Q: What does r²SCAN+rVV10 give for adsorbed S atom on amorphous Al$_{2}$O$_{3}$ (7.2 OH/nm²) (coverage of 0.90 nm⁻²) (remark: one small patch, and a learned potential made the glass; the surface is metastable, as it has a lower form; at best metastable, as a reacted form is lower in r2SCAN+rVV10)?
A: The net Bader charge on the adsorbate is -0.18 e, the vacuum level shift on adsorption is 0.38 eV and the magnitude of the adsorbate's Hirshfeld spin moment is 0.00 μB.

Task: estimate the ωB97M-V/C-PCM//B3LYP-D4 result for NH$_{2}$OH + Ga(OH)$_{2}$(OGa(OH)$_{2}$(H$_{2}$O))(H$_{2}$O) = Ga(OH)$_{2}$(ONH$_{2}$)(H$_{2}$O) + Ga(OH)$_{3}$(H$_{2}$O) (aqueous, left to right) (1 M undissociated species in pure water, implicit solvent only) (remark: checked against only a few measurements).
Answer: Gibbs energy of reaction at 25 °C 20.2 kJ/mol

Q: What does rev-vdW-DF2//r²SCAN+rVV10 give for the reaction O-H* + TaCl5 → O-TaCl4* + HCl (first ligand exchange) on hydroxylated HfO$_{2}$ (monoclinic) (001), 7.6 bridging OH/nm^2 (surface cell area 1.06 nm²) (remark: not checked against measurements; other bonds change too)?
A: The reaction energy (from the separated reactants to the separated products) is -1.40 eV, the reaction energy (from the separated reactants to the adsorbed products, before desorption) is -1.85 eV and the desorption energy of the gaseous product is 0.45 eV.

Q: What does r²SCAN + T-matrix and Boltzmann transport give for a C atom occupying an In lattice site in zinc-blende indium arsenide (defect charge +1, concentration 1e20 cm⁻³, carrier-phonon scattering not included) (remark: this method missed its lab check on dopants that give free carriers; the host's gap nearly or wholly closes in this functional)?
A: The lattice thermal conductivity at 300 K (with only the defect's mass change) is 18.8 W/(m K).

Task: estimate the transition-state theory on r²SCAN-D4//PBE0-D3(BJ) result for the gas-phase reaction Zn(NEtMe)2 + H2S → Zn(NEtMe)(SH) + HNEtMe (remark: not checked against measurements; the reactants first form a complex; the barrier from the reactants' complex may be much higher).
Answer: log10 of the rate per molecule in s⁻¹ under 100 Pa of the co-reactant (200 °C) 4.5, log10 of the rate per molecule in s⁻¹ under 100 Pa of the co-reactant (300 °C) 4.1 and log10 of the rate per molecule in s⁻¹ under 100 Pa of the co-reactant (400 °C) 3.8

Q: What does PBEsol on r²SCAN+rVV10 geometries give for perovskite SrTiO3 with 1 La for Sr and 1 Al for Ti in 4 formula units (lowest arrangement found, (110) film at 0% biaxial strain, space group P1, pseudocubic axes a ≤ b) (remark: this method missed its lab check; for one orientation of the dopants; its symmetry isn't settled)?
A: The optical permittivity along a is 5.65, the optical permittivity along b is 5.76 and the optical permittivity along c is 5.74.

Q: What does r²SCAN on HSE06 geometries give for F on C's site next to a vacancy of Si in 4H-SiC in P63mc (4H polytype, charge -2, spin 1/2, on the hexagonal site of Si and the quasi-cubic site of C, about C1 symmetry, nucleus: Si with 4 C at 1.83 to 1.92 Å, 1.83 Å from the atom with the most spin)?
A: The net spin on the atom (in its Voronoi cell) is 0.007 electrons.

Task: estimate the HSE06 ΔSCF on r²SCAN+rVV10 geometries result for a Ga atom (in C2H6GaO; bonded to O and C, and to 2 O of the surface) of the adsorbed product of the step O-GaEt2* + H2O → O-GaEt(OH)* + C2H6 (earlier: GaEt3 binds at O-H and loses Et as C2H6) on hydroxylated wurtzite ZnO(0001), with 5.6 bridging OH per nm² (coverage 0.92 per nm²) (remark: not checked against measurements; the slab has an unscreened polarization field; the product may have lower forms).
Answer: core-level Ga 2p3/2 binding-energy shift (relative to Ga bonded to 3 C in gaseous GaEt3) -2.54 eV

Q: What does r²SCAN on r²SCAN+rVV10 geometries give for a surface O atom (bonded to 2 H and Zr; donating an H bond to S; 0.5 Å above the adsorbate-free surface's top heavy atom) beside reacted HexSH (split into C6H13S (on Zr) and H (on O)) on ZrO$_{2}$($\bar{1}$11) (monoclinic, hydroxylated, bridging OH at 4.5 nm⁻²) (surface coverage 0.75 nm⁻²) (remark: other products may be lower)?
A: The Bader charge of O (ground state) is -1.31 e and the Bader charge of O (with the core hole, counting its charge) is -0.82 e.

Q: What does r²SCAN give for titanium nitride in Fm$\bar{3}$m (stretched along [110], otherwise unconstrained) (remark: past the first instability in r2SCAN)?
A: The true tensile stress (at 15% tensile strain) is 46.0 GPa, the true tensile stress (at 17.5% tensile strain) is 49.1 GPa, the true tensile stress (at 20% tensile strain) is 51.3 GPa, the true tensile stress (at 22.5% tensile strain) is 52.5 GPa, the true tensile stress (at 25% tensile strain) is 53.5 GPa and the true tensile stress (at 27.5% tensile strain) is 54.5 GPa.

Q: What does transition-state theory on rev-vdW-DF2//r²SCAN+rVV10 give for MoO2Cl2 adsorbed on a full inhibitor layer of butyltrihydroxysilane (bound by Si(nBu)(OH)3 + H* → SiC4H11O2* + H2O; 2.8 per nm²), less one molecule per cell, on a-SiO$_{2}$ (4.1 OH/nm²) (1.45 nm² surface unit cell, gas-phase pressure of 10 Pa) (remark: not checked against measurements; one patch of a glass that a learned potential made; the slab has a lower form; with estimated vibrations)?
A: The log10 of the equilibrium fractional coverage by the intact molecule, ignoring reactions (400 °C) is -8.5.

Task: estimate the PBE0-D3(BJ) result for gaseous Ti(CF3)(OMe)3.
Answer: Ti-C distance (centre to ligand) 2.158 Å, Ti-O distance (centre to ligand) 1.764 Å, intrinsic atomic orbital charge on the central Ti 1.39 e and Bader charge on the central Ti 2.22 e

Q: What does HSE06 on r²SCAN geometries give for a Zn atom (bonded to 4 O at 1.95 to 2.08 Å) in In-Ga-Zn oxide (amorphous, 2:1:1 metal atomic ratio) (quenched, defect-free, sample ID 6) (remark: such values missed their lab check; a learned potential made the glass)?
A: The quadrupole coupling C_Q of ⁶⁷Zn is 48.9 MHz.

Q: What does r²SCAN give for substitutional N at the O site in amorphous InGaZnO$_{4}$ quenched at 270 K/ps (site: O, original neighbors: Zn 2.00 Å, Zn 2.00 Å, In 2.09 Å, Ga 2.26 Å, Fermi level: CBM, reference states: ½N$_{2}$ and ½O$_{2}$) (remark: a learned potential made the glass; not checked against measurements, and a related check on crystals missed; a single hole may be bound too weakly; one site in one model)?
A: The formation energy (charge 0) is 4.29 eV.

Q: What does RPBE give for Ru in P63/mmc (in shear on (0001) along [1-100], other stresses relaxed) (remark: the same calculation in r2SCAN missed its lab check)?
A: The ideal shear strength (first peak of the true stress) is 15.8 GPa.

Q: What does PBE0-D3(BJ)//ωB97X-D3(BJ) give for the gas-phase dissociative ionization e⁻ + PH(OH) → PH⁺ + OH + 2 e⁻ (remark: not checked against measurements)?
A: The thermochemical threshold energy at 0 K is 13.99 eV.

Task: estimate the DFT-LDA result for Ruddlesden-Popper Sr3Ti2O7 ((001) film clamped to the lattice of SrMoO3, space group Cmc21, the ideal Ruddlesden-Popper cell's axes a ≤ b) (remark: not checked against measurements; functionals give different space groups).
Answer: mean polar displacement of Ti along a 0.051 Å, mean polar displacement of Ti along b 0.051 Å and mean polar displacement of Ti along c 0.000 Å

Task: estimate the rev-vdW-DF2 result for SiCl$_{3}$ adsorbed on the Si-terminated Mo$_{5}$Si$_{3}$(110) surface (remark: this method missed its lab check; some starts fell apart, so it may be short-lived).
Answer: formation energy (against HCl(g), SiH4(g) and H2(g)) -3.56 eV

Q: What does HSE06 on r²SCAN geometries give for an O atom (bonded to 2 Ga and 1 Zn at 1.84 to 2.02 Å) in In-Ga-Zn oxide (amorphous, 3:1:2 metal atomic ratio) (quenched, defect-free, sample ID 6) (remark: such values missed their lab check; a learned potential made the glass)?
A: The quadrupole coupling C_Q of ¹⁷O is -3.07 MHz.

Task: estimate the r²SCAN+rVV10 result for one He atom in carbon-doped oxide (SiCOH) with one CH3 per Si (amorphous Si$_{22}$C$_{22}$O$_{33}$H$_{66}$ model) (static geometry at the minimum-energy site of one simulation cell, centre 2.73 Å from the closest atom of the guest-free glass, closest contact He···H = 2.74 Å) (remark: the glass is a bond-switching model).
Answer: harmonic wavenumber of the guest with the glass held still (highest mode) 100 cm-1, harmonic wavenumber of the guest with the glass held still (2nd highest mode) 80 cm-1 and harmonic wavenumber of the guest with the glass held still (3rd highest mode) 60 cm-1

Q: What does r²SCAN with spin–orbit coupling give for TiPdGe in Pnma (r2SCAN cell and atomic positions, with c > a > b) (remark: its Fermi surface is small, so slight doping could change this greatly)?
A: The ballistic conductance per area (across the (111) plane) is 0.0490 ×10¹⁵ S/m².

Q: What does HSE06 on r²SCAN geometries give for an O atom (bonded to 1 Ga and 2 Zn; 2.70 Å from the defect) at an O vacancy holding one H (charge +1; as H on metal; the missing O was bonded to 1 In, 1 Ga and 2 Zn; nearest metals Zn at 1.9 Å, In at 2.0 Å, Ga at 2.9 Å, Zn at 3.5 Å and Zn at 3.6 Å) in In-Ga-Zn oxide (amorphous, 5:1:6 metal atomic ratio) (remark: such values missed their lab check; a learned potential made the glass; includes a lasting rearrangement of the glass)?
A: The quadrupole coupling C_Q of ¹⁷O is -3.82 MHz.

Q: What does LDA on rescaled PBEsol geometries give for the step along [1-11] on the (110) surface of Mo in Im-3m (unreconstructed, one layer high, from the vicinal (6 5 -1) surface with terraces 14.1 Å wide) (remark: the same calculation in r2SCAN+rVV10 missed its lab check)?
A: The step formation energy per period is 451 meV and the step formation energy per length is 167.1 meV/Å.

Q: What does DFT-LDA give for perovskite CaTiO3 with 1 Ti for Ca and 1 Ca vacancy in 8 formula units (lowest arrangement found, stress-free, space group Pmm2, pseudocubic axes a ≤ b ≤ c) (remark: the same calculation in PBEsol on the r2SCAN+rVV10 structure missed its lab check)?
A: The optical permittivity along a is 6.36, the optical permittivity along b is 6.35 and the optical permittivity along c is 5.68.